Relaxed structures from a DFT study of interstitial H in HfZrO4 (Pc)

They can include metastable forms and reference structures, such as a clean host or a free molecule. Learned potentials proposed many of the starting structures, and made any amorphous part.

A periodic cell (HHf24O96Zr24, net moment 1 μB), relaxed in HSE06:
145
Lattice="-5.2731 -10.1022 5.0861 -5.25 5.0511 -10.1482 5.2808 -5.0511 -10.1641" pbc="T T T"
Zr -0.141 -1.204 -17.75
O -1.347 -4.808 -16.503
O -1.393 0.183 -16.494
O -0.688 -2.173 -15.911
Hf -2.365 -6.067 -15.194
Hf 0.243 -3.847 -15.235
Hf -2.433 -1.169 -15.217
O -1.165 -4.815 -13.962
O -3.809 -0.165 -13.956
O -1.176 0.192 -13.963
O -3.796 -5.198 -13.946
O -4.582 -7.937 -13.441
O -1.893 -7.177 -13.441
O -4.544 -2.853 -13.424
O 0.736 -2.855 -13.42
O -1.92 -2.154 -13.399
Zr -2.79 -8.944 -12.756
Zr -5.393 -6.247 -12.674
Zr -0.149 -6.244 -12.684
Zr 2.496 -3.86 -12.686
Zr -2.772 -3.834 -12.656
Zr -0.136 -1.171 -12.692
Zr -2.771 1.197 -12.678
O -4.022 -10.291 -11.402
O -1.367 -9.923 -11.425
O -4.041 -5.216 -11.41
O 1.228 -5.23 -11.413
O -1.405 -4.865 -11.413
O 3.848 -4.887 -11.413
O -4.026 -0.173 -11.407
O -1.394 0.195 -11.411
O -3.37 -7.874 -10.896
O -5.985 -7.25 -10.877
O -0.704 -7.24 -10.875
O 1.934 -2.859 -10.875
O -3.346 -2.846 -10.864
O -5.972 -2.194 -10.878
O -0.706 -2.193 -10.884
O -3.354 2.217 -10.873
Hf -2.432 -11.254 -10.161
Hf -5.057 -8.924 -10.156
Hf 0.181 -8.938 -10.169
Hf -2.452 -6.238 -10.156
Hf 2.797 -6.239 -10.156
Hf 0.182 -3.877 -10.153
Hf -5.075 -3.871 -10.145
Hf -2.433 -1.167 -10.147
Hf -5.073 1.18 -10.13
O -3.811 -10.272 -8.879
O -1.189 -9.92 -8.887
O -3.825 -5.229 -8.882
O 1.426 -5.24 -8.885
O -6.46 -4.875 -8.89
O -1.193 -4.867 -8.881
O 4.026 -4.876 -8.884
O -3.815 -0.191 -8.884
O -6.462 0.163 -8.882
O -1.18 0.173 -8.885
O 0.708 -7.928 -8.35
O 3.339 -7.241 -8.353
O 0.711 -2.872 -8.351
O -1.906 -12.282 -8.347
O -4.55 -7.918 -8.339
O -7.189 -7.221 -8.339
O -1.923 -7.232 -8.346
O -4.556 -2.874 -8.333
O -7.174 -2.188 -8.34
O -1.92 -2.183 -8.345
O -4.58 2.117 -8.29
Zr -8.023 -3.907 -7.692
Zr -0.148 -11.294 -7.618
Zr -2.775 -8.918 -7.602
Zr 2.474 -8.916 -7.631
Zr -5.41 -6.244 -7.598
Zr -0.154 -6.237 -7.615
Zr -2.779 -3.87 -7.609
Zr 2.472 -3.873 -7.614
Zr -5.4 -1.183 -7.6
Zr -0.145 -1.189 -7.611
Zr -2.776 1.181 -7.607
O -4.035 -10.281 -6.333
O 1.258 -10.303 -6.333
O -1.391 -9.932 -6.338
O -9.302 -5.167 -6.33
O -4.046 -5.23 -6.332
O 1.22 -5.238 -6.337
O -1.41 -4.873 -6.334
O -6.685 -4.83 -6.337
O -4.016 -0.19 -6.328
O -1.397 0.184 -6.331
O -0.686 -12.324 -5.813
O -3.349 -7.906 -5.799
O 1.927 -7.914 -5.804
O -0.716 -7.252 -5.804
O -5.987 -7.237 -5.801
O -3.342 -2.858 -5.792
O 1.909 -2.864 -5.81
O -8.541 -2.815 -5.775
O -5.973 -2.156 -5.776
O -0.715 -2.196 -5.803
O -3.327 2.2 -5.794
Hf -2.439 -11.284 -5.066
Hf -5.081 -8.919 -5.067
Hf 0.189 -8.92 -5.072
Hf -2.45 -6.229 -5.067
Hf -5.073 -3.86 -5.064
Hf 0.179 -3.876 -5.071
H -8.068 -3.402 -5.107
Hf -2.444 -1.175 -5.065
Hf 0.113 -14.025 -5.024
Hf -7.722 -6.202 -5.049
O -3.817 -10.281 -3.811
O -1.179 -9.934 -3.81
O -9.204 -5.39 -3.768
O -3.815 -5.223 -3.807
O -6.428 -4.916 -3.808
O -1.191 -4.875 -3.806
O -3.819 -0.17 -3.798
O -1.185 0.177 -3.795
O -1.932 -12.287 -3.268
O -4.552 -7.927 -3.265
O -7.192 -7.245 -3.26
O -1.925 -7.233 -3.266
O -4.554 -2.874 -3.257
O 0.703 -2.866 -3.268
O -1.92 -2.18 -3.259
Zr -2.78 -8.922 -2.53
Zr -5.41 -6.244 -2.519
Zr -0.15 -6.226 -2.528
Zr -2.781 -3.871 -2.53
Zr -0.153 -1.187 -2.516
O -4.046 -10.288 -1.265
O -1.414 -9.925 -1.264
O -4.027 -5.246 -1.259
O -1.406 -4.863 -1.257
O -3.348 -7.924 -0.707
O -5.979 -7.247 -0.709
O -3.36 -2.868 -0.721
O -0.723 -2.187 -0.707
Hf -2.457 -11.297 -0.014
Hf -5.095 -8.931 0.006
Hf -2.453 -6.228 0.004
O -3.84 -10.303 1.253
O -3.845 -5.239 1.271
O -4.546 -7.931 1.829

A periodic cell (HHf24O96Zr24, charge -1), relaxed in HSE06:
145
Lattice="-5.2731 -10.1022 5.0861 -5.25 5.0511 -10.1482 5.2808 -5.0511 -10.1641" pbc="T T T"
Zr -0.126 -1.187 -17.759
O -1.406 -4.868 -16.497
O -1.39 0.185 -16.484
O -0.718 -2.201 -15.964
Hf -2.435 -6.233 -15.231
Hf 0.202 -3.866 -15.234
Hf -2.425 -1.166 -15.223
O -3.817 -5.248 -13.974
O -1.181 -4.867 -13.977
O -3.765 -0.116 -13.954
O -1.143 0.179 -13.954
O -4.544 -7.925 -13.426
O -1.915 -7.229 -13.436
O -4.541 -2.92 -13.387
O 0.73 -2.848 -13.442
O -1.907 -2.168 -13.423
Zr -2.772 -8.915 -12.684
Zr -5.405 -6.24 -12.684
Zr -0.137 -6.231 -12.707
Zr -2.778 -3.852 -12.702
Zr 2.501 -3.876 -12.701
Zr -0.102 -1.157 -12.677
Zr -2.756 1.205 -12.662
O -4.035 -10.281 -11.388
O -1.407 -9.919 -11.406
O -4.04 -5.223 -11.431
O 1.235 -5.233 -11.435
O -1.386 -4.854 -11.437
O 3.867 -4.867 -11.416
O -4.025 -0.187 -11.43
O -1.396 0.189 -11.407
O -3.351 -7.886 -10.918
O -5.963 -7.248 -10.857
O -0.702 -7.248 -10.932
O -3.318 -2.871 -10.865
O 1.916 -2.858 -10.904
O -5.968 -2.203 -10.881
O -0.697 -2.181 -10.879
O -3.341 2.193 -10.865
Hf 0.189 -8.926 -10.158
Hf -2.449 -6.208 -10.205
Hf 2.83 -6.235 -10.159
Hf -5.076 -3.86 -10.156
Hf 0.191 -3.871 -10.168
Hf -2.446 -1.178 -10.156
Hf -5.077 1.156 -10.158
Hf -2.442 -11.261 -10.118
Hf -5.037 -8.913 -10.106
O -1.139 -9.927 -8.863
O -3.808 -5.223 -8.903
O 1.451 -5.221 -8.912
O -6.445 -4.87 -8.881
O -1.188 -4.863 -8.901
O 4.084 -4.88 -8.886
O -3.82 -0.18 -8.887
O -6.445 0.176 -8.872
O -1.198 0.169 -8.875
O -3.762 -10.234 -8.841
O -1.915 -7.234 -8.501
O 0.755 -7.903 -8.411
O 0.717 -2.871 -8.36
O -1.908 -12.3 -8.349
O -4.516 -7.899 -8.307
O -7.169 -7.23 -8.341
O 3.352 -7.231 -8.347
O -4.541 -2.871 -8.342
O -7.174 -2.186 -8.339
O -1.92 -2.188 -8.341
O -4.554 2.177 -8.337
Zr -0.159 -6.255 -7.674
Zr -0.147 -11.304 -7.598
Zr 2.483 -8.919 -7.626
Zr -5.392 -6.222 -7.603
Zr -8.04 -3.871 -7.606
Zr -2.778 -3.882 -7.605
Zr 2.482 -3.882 -7.607
Zr -5.41 -1.191 -7.599
Zr -0.158 -1.199 -7.603
Zr -2.783 1.186 -7.604
Zr -2.679 -8.812 -7.49
O 1.224 -5.269 -6.361
O -4.029 -5.215 -6.361
O -4.047 -10.256 -6.302
O 1.205 -10.259 -6.341
O -1.439 -10.045 -6.327
O -9.296 -5.238 -6.32
O -6.669 -4.865 -6.328
O -1.362 -4.922 -6.336
O -4.045 -0.175 -6.336
O -1.414 0.173 -6.331
O -0.936 -7.569 -6.206
O -0.717 -12.333 -5.785
O 1.866 -7.878 -5.801
O -5.991 -7.241 -5.796
O -8.615 -2.851 -5.802
O -3.338 -2.858 -5.801
O 1.907 -2.871 -5.81
O -5.973 -2.197 -5.796
O -0.718 -2.218 -5.79
O -3.349 2.211 -5.8
O -3.378 -7.877 -5.717
Hf 0.185 -13.989 -5.072
Hf -2.471 -11.305 -5.052
Hf 0.173 -8.914 -5.075
Hf -7.713 -6.225 -5.061
Hf -5.069 -3.898 -5.079
Hf 0.181 -3.92 -5.066
Hf -2.445 -1.185 -5.059
Hf -5.095 -8.916 -5.046
Hf -2.315 -6.246 -4.997
H -0.342 -6.364 -4.56
O -3.84 -10.297 -3.783
O -1.209 -9.913 -3.805
O -3.845 -5.259 -3.823
O -9.089 -5.236 -3.781
O -6.464 -4.869 -3.798
O -3.832 -0.159 -3.819
O -1.187 0.192 -3.808
O -1.309 -4.638 -3.735
O -7.192 -7.236 -3.265
O -4.561 -2.864 -3.29
O 0.713 -2.849 -3.269
O -1.926 -12.293 -3.248
O -4.588 -7.952 -3.214
O -1.975 -7.211 -3.193
O -1.966 -2.097 -3.213
Zr -0.176 -6.201 -2.626
Zr -2.807 -8.941 -2.505
Zr -5.418 -6.238 -2.527
Zr -2.816 -3.847 -2.527
Zr -0.158 -1.189 -2.532
O -1.425 -9.939 -1.257
O -4.051 -5.229 -1.261
O -4.056 -10.292 -1.245
O -1.411 -4.871 -1.249
O -3.354 -7.918 -0.701
O -5.987 -7.24 -0.708
O -3.354 -2.851 -0.713
O -0.713 -2.195 -0.713
Hf -2.457 -11.296 0.013
Hf -5.093 -8.918 0.014
Hf -2.436 -6.234 -0.004
O -3.827 -10.281 1.276
O -3.812 -5.235 1.274
O -4.562 -7.932 1.82

A periodic cell (HHf24O96Zr24, charge +1), relaxed in HSE06:
145
Lattice="-5.2731 -10.1022 5.0861 -5.25 5.0511 -10.1482 5.2808 -5.0511 -10.1641" pbc="T T T"
Zr -0.131 -1.198 -17.746
O -1.354 -4.814 -16.491
O -1.4 0.184 -16.489
O -0.692 -2.173 -15.939
Hf -2.381 -6.072 -15.183
Hf 0.229 -3.85 -15.23
Hf -2.443 -1.175 -15.221
O -1.172 -4.843 -13.955
O -3.818 -0.173 -13.959
O -1.186 0.185 -13.96
O -3.803 -5.198 -13.936
O -4.559 -7.927 -13.415
O -1.92 -7.213 -13.425
O -4.552 -2.857 -13.418
O 0.732 -2.855 -13.424
O -1.917 -2.167 -13.413
Zr -2.783 -8.9 -12.666
Zr -5.401 -6.238 -12.675
Zr -0.14 -6.24 -12.673
Zr 2.49 -3.863 -12.686
Zr -0.14 -1.174 -12.685
Zr -2.779 1.186 -12.687
Zr -2.778 -3.831 -12.649
O -4.032 -10.28 -11.412
O -1.402 -9.915 -11.416
O -4.04 -5.226 -11.401
O 1.224 -5.232 -11.413
O -1.406 -4.866 -11.41
O 3.842 -4.879 -11.405
O -4.033 -0.178 -11.408
O -1.397 0.199 -11.409
O -3.35 -7.901 -10.872
O -5.979 -7.251 -10.874
O -0.713 -7.246 -10.879
O 1.936 -2.856 -10.877
O -3.351 -2.847 -10.862
O -5.981 -2.194 -10.871
O -0.713 -2.191 -10.884
O -3.356 2.205 -10.882
Hf 0.183 -8.93 -10.154
Hf -2.44 -11.269 -10.145
Hf -5.083 -8.93 -10.142
Hf -2.449 -6.221 -10.142
Hf 2.801 -6.244 -10.149
Hf -5.08 -3.869 -10.143
Hf 0.185 -3.87 -10.149
Hf -2.44 -1.163 -10.144
Hf -5.084 1.172 -10.139
O -3.821 -10.271 -8.881
O -1.194 -9.92 -8.887
O -3.83 -5.226 -8.876
O 1.436 -5.233 -8.884
O -6.47 -4.877 -8.887
O -1.193 -4.87 -8.882
O 4.062 -4.892 -8.879
O -3.823 -0.175 -8.879
O -6.458 0.164 -8.87
O -1.187 0.181 -8.881
O 0.709 -2.868 -8.351
O -1.906 -12.284 -8.344
O -4.558 -7.915 -8.338
O 0.711 -7.926 -8.345
O -7.193 -7.223 -8.336
O -1.925 -7.231 -8.343
O 3.344 -7.241 -8.346
O -4.564 -2.872 -8.332
O -7.189 -2.192 -8.326
O -1.927 -2.179 -8.346
O -4.553 2.181 -8.337
Zr -8.042 -3.927 -7.728
Zr -0.149 -11.285 -7.621
Zr -2.78 -8.917 -7.602
Zr 2.478 -8.915 -7.623
Zr -5.412 -6.245 -7.598
Zr -0.156 -6.237 -7.607
Zr -2.783 -3.865 -7.606
Zr 2.471 -3.871 -7.609
Zr -5.41 -1.189 -7.591
Zr -0.151 -1.189 -7.609
Zr -2.777 1.182 -7.608
O -4.035 -10.281 -6.332
O 1.264 -10.328 -6.322
O -1.39 -9.931 -6.34
O -9.321 -5.182 -6.344
O -4.053 -5.227 -6.331
O 1.215 -5.24 -6.337
O -1.417 -4.872 -6.333
O -6.716 -4.818 -6.322
O -4.028 -0.181 -6.331
O -1.406 0.191 -6.33
O -0.66 -12.31 -5.801
O -3.354 -7.905 -5.8
O 1.921 -7.923 -5.802
O -0.72 -7.251 -5.798
O -5.983 -7.224 -5.79
O 1.904 -2.865 -5.814
O -3.352 -2.848 -5.797
O -5.997 -2.168 -5.76
O -0.722 -2.193 -5.803
O -3.342 2.205 -5.804
O -8.517 -2.892 -5.687
H -7.787 -3.45 -5.379
Hf -2.442 -11.279 -5.064
Hf -5.08 -8.921 -5.063
Hf 0.184 -8.922 -5.068
Hf -7.725 -6.243 -5.058
Hf -2.455 -6.231 -5.065
Hf -5.059 -3.859 -5.058
Hf 0.169 -3.878 -5.071
Hf -2.449 -1.171 -5.063
Hf 0.102 -14.025 -5.041
O -3.82 -10.274 -3.813
O -1.187 -9.931 -3.807
O -9.099 -5.217 -3.806
O -3.834 -5.222 -3.804
O -1.203 -4.873 -3.802
O -6.475 -4.847 -3.808
O -3.828 -0.169 -3.798
O -1.195 0.18 -3.795
O -1.925 -12.295 -3.274
O -4.564 -7.915 -3.257
O -7.197 -7.225 -3.265
O -1.935 -7.23 -3.262
O -4.556 -2.865 -3.255
O 0.697 -2.871 -3.27
O -1.932 -2.181 -3.261
Zr -2.789 -8.917 -2.524
Zr -5.427 -6.225 -2.531
Zr -0.16 -6.23 -2.527
Zr -2.787 -3.871 -2.523
Zr -0.165 -1.195 -2.523
O -4.056 -10.282 -1.27
O -1.42 -9.927 -1.262
O -4.049 -5.24 -1.255
O -1.417 -4.865 -1.25
O -3.354 -7.926 -0.692
O -5.986 -7.236 -0.715
O -3.363 -2.865 -0.715
O -0.728 -2.19 -0.714
Hf -2.461 -11.303 -0.019
Hf -5.109 -8.928 0
Hf -2.461 -6.231 0.012
O -3.854 -10.312 1.236
O -3.847 -5.236 1.279
O -4.551 -7.936 1.842

A periodic cell (HHf24O96Zr24, net moment 1 μB), relaxed in HSE06:
145
Lattice="-5.2731 -10.1022 5.0861 -5.25 5.0511 -10.1482 5.2808 -5.0511 -10.1641" pbc="T T T"
Zr -0.133 -1.189 -17.766
O -1.375 -4.865 -16.495
O -1.401 0.179 -16.488
O -0.7 -2.192 -15.953
Hf -2.404 -6.248 -15.23
Hf 0.199 -3.878 -15.23
Hf -2.428 -1.189 -15.219
O -3.805 -5.28 -13.952
O -1.183 -4.873 -13.964
O -3.783 -0.129 -13.965
O -1.166 0.175 -13.962
O -4.554 -7.936 -13.402
O -1.905 -7.239 -13.417
O -4.529 -2.918 -13.433
O 0.723 -2.862 -13.426
O -1.907 -2.169 -13.412
Zr -2.778 -8.92 -12.683
Zr -0.144 -6.223 -12.679
Zr 2.494 -3.866 -12.697
Zr -2.786 -3.849 -12.679
Zr -0.129 -1.174 -12.687
Zr -2.765 1.194 -12.671
Zr -5.412 -6.261 -12.645
O -4.035 -10.285 -11.406
O -1.406 -9.914 -11.407
O -4.04 -5.232 -11.4
O 1.238 -5.219 -11.423
O -1.403 -4.865 -11.416
O 3.871 -4.848 -11.417
O -4.004 -0.173 -11.418
O -1.377 0.198 -11.414
O -3.344 -7.901 -10.873
O -5.986 -7.258 -10.861
O -0.706 -7.23 -10.858
O -3.337 -2.856 -10.869
O 1.927 -2.842 -10.887
O -6.004 -2.222 -10.882
O -0.707 -2.178 -10.883
O -3.341 2.203 -10.869
Hf 2.837 -6.221 -10.16
Hf 0.191 -3.85 -10.171
Hf -2.448 -1.162 -10.159
Hf -5.073 1.167 -10.158
Hf -2.448 -11.277 -10.145
Hf -5.075 -8.932 -10.138
Hf 0.191 -8.922 -10.143
Hf -2.454 -6.217 -10.149
Hf -5.084 -3.857 -10.142
O -3.816 -10.274 -8.877
O -1.191 -9.918 -8.879
O -3.813 -5.229 -8.863
O 1.436 -5.226 -8.9
O -6.453 -4.869 -8.873
O 4.074 -4.874 -8.889
O -1.193 -4.844 -8.904
O -3.822 -0.176 -8.883
O -6.451 0.181 -8.876
O -1.184 0.181 -8.888
O 0.708 -2.87 -8.356
O -1.92 -12.273 -8.336
O -4.543 -7.916 -8.34
O 0.715 -7.92 -8.334
O -7.18 -7.224 -8.333
O -1.901 -7.219 -8.329
O 3.34 -7.226 -8.345
O -4.551 -2.868 -8.334
O -7.185 -2.176 -8.33
O -1.928 -2.174 -8.342
O -4.558 2.177 -8.336
Zr -0.128 -6.192 -7.701
Zr -0.147 -11.292 -7.624
Zr -2.776 -8.907 -7.606
Zr 2.494 -8.915 -7.613
Zr -5.412 -6.229 -7.6
Zr -8.043 -3.865 -7.596
Zr -2.781 -3.856 -7.592
Zr 2.481 -3.864 -7.605
Zr -5.408 -1.174 -7.61
Zr -0.154 -1.187 -7.606
Zr -2.783 1.186 -7.605
O -4.017 -10.268 -6.33
O 1.269 -10.341 -6.344
O -1.372 -9.894 -6.323
O 1.208 -5.269 -6.345
O -9.306 -5.231 -6.323
O -4.058 -5.214 -6.318
O -6.676 -4.866 -6.325
O -1.406 -4.931 -6.341
O -4.035 -0.186 -6.333
O -1.408 0.182 -6.335
O -0.704 -12.279 -5.792
O -3.32 -7.878 -5.804
O 1.924 -7.944 -5.781
O -0.646 -7.28 -5.781
O -5.974 -7.238 -5.787
O -8.601 -2.877 -5.768
O -3.346 -2.864 -5.779
O 1.902 -2.862 -5.814
O -5.973 -2.191 -5.799
O -0.731 -2.211 -5.804
O -3.349 2.195 -5.795
Hf 0.182 -13.976 -5.071
Hf -2.445 -11.273 -5.064
Hf -5.073 -8.917 -5.059
H -0.172 -6.692 -5.114
Hf -7.72 -6.223 -5.059
Hf -5.102 -3.867 -5.055
Hf 0.17 -3.894 -5.059
Hf -2.451 -1.176 -5.06
Hf 0.248 -9.08 -5.037
Hf -2.521 -6.176 -5.016
O -3.818 -10.269 -3.8
O -1.184 -9.951 -3.787
O -9.101 -5.235 -3.792
O -3.879 -5.223 -3.787
O -6.478 -4.868 -3.791
O -1.308 -4.708 -3.777
O -3.836 -0.165 -3.807
O -1.197 0.198 -3.808
O -1.934 -12.296 -3.265
O -4.568 -7.914 -3.262
O -7.199 -7.229 -3.251
O -1.968 -7.214 -3.281
O -4.569 -2.855 -3.259
O 0.702 -2.85 -3.272
O -1.957 -2.113 -3.221
Zr -0.176 -6.202 -2.599
Zr -2.784 -8.904 -2.513
Zr -5.434 -6.233 -2.512
Zr -2.8 -3.838 -2.509
Zr -0.159 -1.178 -2.53
O -4.058 -10.285 -1.252
O -1.431 -9.936 -1.25
O -4.051 -5.223 -1.249
O -1.411 -4.856 -1.246
O -3.373 -7.901 -0.72
O -5.995 -7.239 -0.704
O -3.362 -2.843 -0.691
O -0.721 -2.185 -0.714
Hf -2.473 -11.283 0.016
Hf -5.094 -8.925 0.01
Hf -2.445 -6.227 0.001
O -3.837 -10.271 1.275
O -3.837 -5.223 1.278
O -4.566 -7.92 1.821
